At the HSE06 on r2SCAN geometries level, an O atom (bonded to 1 In, 1 Ga and 1 Zn; to 1 In, 2 Ga and 1 Zn without the defect; 2.77 Å from the defect) at an O vacancy (charge 0; the missing O was bonded to 1 In, 1 Ga and 1 Zn; nearest metals Ga at 1.6 Å, In at 1.8 Å, Zn at 1.9 Å, Zn at 3.1 Å and Zn at 3.1 Å) in underdense amorphous InGaZnO₄ of density 5.53 g/cm³ (remark: such values missed their lab check; a learned potential made the glass; includes a lasting rearrangement of the glass) shows a ¹⁷O quadrupolar coupling constant C_Q of 4.76 MHz.